{"formula": "CHOH/Rh(111) (methylcyclopentadienyl precoverage 1.9 nm⁻²)", "case": "slab area 1.57 × 10⁻¹⁴ cm² per cell", "xc": "optB88-vdW//rev-vdW-DF2", "remark": "the same calculation in rev-vdW-DF2 missed its lab check on clean surfaces", "E_form (ref. CH4(g), H2O(g), H2(g)) [eV]": 1.18}